First-principles data

DFT (PBEsol) predicts that N incorporated on the O sublattice in α-quartz germanium dioxide (with 16.7% nitrogen) (remark: doubtful) has a mean dopant–neighbour distance over the 2 closest atoms of 1.851 Å and a volume change per atom of -0.259 %. DFT (PBE) gives As incorporated on the O sublattice in cubic barium zirconate (with 16.7% arsenic) a mean dopant–neighbour distance over the 2 closest atoms of 2.694 Å and a volume change per atom of 14.43 %. DFT (PBE) predicts that P substituting for O (next to 2 Zr) in Pb2ZrTiO6 (Pmm2) (16.7% P) has a mean dopant–neighbour distance over the 2 closest atoms of 2.808 Å and a volume change per atom of 18.81 %. DFT (PBE) predicts that Se incorporated on the Cl sublattice in cesium silver indium chloride double perovskite (with 16.7% selenium) has a mean dopant–neighbour distance over the 2 closest atoms of 2.619 Å.